Calculated properties

We ran vdW-DF-cx on a neutral Ir vacancy defect (Vac_Ir) in intermetallic Zr2IrCo (space group R-3m, no. 166) (32 atoms per supercell, pure elements as reference) (remark: doubtful: it includes the strain energy of another functional's geometry) and found that its formation energy is 2.58 eV.
When a neutral S antisite on the Pb site (S_Pb) (site 2 of 3) in Pb3Cd3S5Se (space group P1, no. 1) (24 atoms per supercell, pure elements as reference) is calculated with HSE06 hybrid DFT (remark: doubtful: it includes the strain energy of another functional's geometry), the formation energy is 1.90 eV.
We ran optB88-vdW on a neutral Si vacancy defect (Vac_Si) in Ti3Ni4Ge2Si2 (space group C2/m, no. 12) (33 atoms per supercell, pure elements as reference) (remark: doubtful: it includes the strain energy of another functional's geometry) and found that its formation energy is 2.74 eV.
When a neutral B antisite on the Se site (B_Se) (5-fold site) in Hf3BSe3 (space group P2_1/m, no. 11) (28 atoms per supercell, pure elements as reference) is calculated with r2SCAN meta-GGA, the formation energy is 4.50 eV.
When neutral F in an interstitial position (F_i) in Cd3Hg2ZnTe6 (cadmium mercury zinc telluride) (space group P1, no. 1) (36 atoms per supercell, pure elements as reference) is calculated with optB88-vdW (remark: doubtful: it includes the strain energy of another functional's geometry), the formation energy is -2.50 eV.
We ran DFT-LDA on a neutral C vacancy defect (Vac_C) (next to 4 Nb and 2 Ti) in TiNb4TaC6 (titanium niobium tantalum carbide) (space group P1, no. 1) (36 atoms per supercell, pure elements as reference) (remark: doubtful: it includes the strain energy of another functional's geometry) and found that its formation energy is 0.39 eV.
When a neutral P vacancy defect (Vac_P) in Ga4N3P (space group R3m, no. 160) (32 atoms per supercell, pure elements as reference) is calculated with MACE-MPA-0 (machine-learned potential), the formation energy is 0.46 eV.
When a neutral Co antisite on the S site (Co_S) in Ti3CoS6 (titanium cobalt sulfide) (space group R-3, no. 148) (30 atoms per supercell, pure elements as reference) is calculated with r²SCAN+rVV10 (remark: doubtful: it includes the strain energy of another functional's geometry), the formation energy is 2.69 eV.
When a neutral Zr vacancy defect (Vac_Zr) in intermetallic ZrInSn (space group Cmcm, no. 63) (36 atoms per supercell, pure elements as reference) is calculated with DFT (PBEsol), the formation energy is 2.06 eV.
We ran r²SCAN+SOC on a neutral Ca vacancy defect (Vac_Ca) in intermetallic CaLaPdCu (space group F-43m, no. 216) (32 atoms per supercell, pure elements as reference) (remark: doubtful: it includes the strain energy of another functional's geometry) and found that its formation energy is 1.86 eV.
We ran DFT (PBEsol) on a neutral I vacancy defect (Vac_I) (next to 3 Sr) in a sheet of Sr2CaI6 (strontium calcium iodide) (45 atoms per supercell, pure elements as reference) and found that its formation energy is 3.63 eV.
When a neutral Ag antisite on the Zn site (Ag_Zn) in intermetallic LaAg3Zn2 (space group P6/mmm, no. 191) (36 atoms per supercell, pure elements as reference) is calculated with DFT (PBEsol), the formation energy is 0.35 eV.
We ran MACE-MPA-0 (machine-learned potential) on a neutral Ir antisite on the Te site (Ir_Te) in IrAsTe (space group P2_13, no. 198) (48 atoms per supercell, pure elements as reference) and found that its formation energy is 3.19 eV.
When a neutral Zn vacancy defect (Vac_Zn) (site 1 of 2) in MgCdZn2Te4 (magnesium cadmium zinc telluride) (space group Pm, no. 6) (32 atoms per supercell, pure elements as reference) is calculated with r2SCAN meta-GGA, the formation energy is 2.83 eV.
When a neutral Ba vacancy defect (Vac_Ba) (6-fold site) in Ba4N2HBr (space group R-3m, no. 166) (32 atoms per supercell, pure elements as reference) is calculated with DFT (PBEsol), the formation energy is 3.97 eV.
We ran HSE06 hybrid DFT on a neutral Ta vacancy defect (Vac_Ta) (site 1 of 3) in intermetallic Ta5WMo6 (space group Immm, no. 71) (24 atoms per supercell, pure elements as reference) (remark: doubtful: it includes the strain energy of another functional's geometry) and found that its formation energy is 5.28 eV.
When a neutral Cu antisite on the Ge site (Cu_Ge) in Cu2Ge (copper germanide) (space group P4/nmm, no. 129) (supercell of 24 atoms, under copper-rich conditions) is calculated with PET-OMAD-S (machine-learned potential), the formation energy is 0.69 eV.
When a neutral Te vacancy defect (Vac_Te) (next to 4 Cd and 2 Mg) in MgCdTe2 (magnesium cadmium telluride) (space group C2/m, no. 12) (48 atoms per supercell, pure elements as reference) is calculated with DFT-LDA (remark: doubtful: it includes the strain energy of another functional's geometry), the formation energy is 0.84 eV.
When a neutral Hf-on-Bi antisite in Hf6GaBi2 (space group P-62m) (27-atom cell, from the pure elements) is calculated with MACE-MPA-0 (machine-learned potential), the formation energy is 1.49 eV.
We ran HSE06 hybrid DFT on a neutral Bi vacancy (site 1 of 2) in Pd3Bi (space group Pmma) (32-atom cell, Bi-rich) (remark: doubtful: it includes the strain energy of another functional's geometry) and found that its formation energy is 2.98 eV.
When a neutral Se vacancy defect (Vac_Se) (site 4 of 4) in Pb7SSe4Te2 (space group I4mm, no. 107) (28 atoms per supercell, pure elements as reference) is calculated with AM05 (remark: doubtful: it includes the strain energy of another functional's geometry), the formation energy is 1.91 eV.
We ran AM05 on neutral interstitial Ga (Ga_i) in GaAl5N4P2 (space group P3m1, no. 156) (36 atoms per supercell, pure elements as reference) (remark: doubtful: it includes the strain energy of another functional's geometry) and found that its formation energy is 3.10 eV.
We ran HSE06 hybrid DFT on a neutral Ga-on-As antisite (site 4 of 4) in In3Ga2PAs4 (space group Cm) (30-atom cell, from the pure elements) (remark: doubtful: it includes the strain energy of another functional's geometry) and found that its formation energy is 2.70 eV.
We ran DFT (PBEsol) on a neutral Cd antisite on the Ba site (Cd_Ba) in Ba2CdTeO6 (space group R-3, no. 148) (30 atoms per supercell, pure elements as reference) and found that its formation energy is 5.02 eV.
We ran PET-OMAD-S (machine-learned potential) on a neutral Pt vacancy (next to 12 Pt) in Pt7Sb (space group Fm-3m) (32-atom cell, Pt-rich) and found that its formation energy is 1.16 eV.
When a neutral Pd vacancy defect (Vac_Pd) in intermetallic Pd2NiZn (space group P4/mmm, no. 123) (32 atoms per supercell, pure elements as reference) is calculated with DFT (PBEsol), the formation energy is 1.69 eV.
When a neutral Ag antisite on the Co site (Ag_Co) in intermetallic Co2AgZn9 (space group P4/mmm, no. 123) (48 atoms per supercell, pure elements as reference) is calculated with PET-OMat-S (machine-learned potential), the formation energy is 0.29 eV.
We ran MACE-MPA-0 (machine-learned potential) on neutral interstitial Cd (Cd_i) in CdSn5Te6 (cadmium tin telluride) (space group C2/m, no. 12) (36 atoms per supercell, pure elements as reference) and found that its formation energy is 0.90 eV.
We ran SevenNet-0 (machine-learned potential) on neutral interstitial F (F_i) in Sr2Zr2Sb2OF2 (space group I4/mmm, no. 139) (36 atoms per supercell, pure elements as reference) and found that its formation energy is -3.70 eV.
We ran DFT (PBEsol) on a neutral Mn vacancy defect (Vac_Mn) (next to 2 Al, 6 Ga and 4 Mn) in intermetallic Mn3Ga2Al (space group Cmmm, no. 65) (36 atoms per supercell, pure elements as reference) and found that its formation energy is 0.88 eV.
We ran HSE06 hybrid DFT on a neutral B vacancy defect (Vac_B) (site 1 of 3) in Ti3WMo2B4 (titanium tungsten molybdenum boride) (space group Amm2, no. 38) (30 atoms per supercell, pure elements as reference) (remark: doubtful: it includes the strain energy of another functional's geometry) and found that its formation energy is 3.21 eV.
When a neutral Cl vacancy defect (Vac_Cl) in tetragonal antiperovskite Li2HOCl (40 atoms per supercell, pure elements as reference) is calculated with DFT-LDA (remark: doubtful: it includes the strain energy of another functional's geometry), the formation energy is 4.98 eV.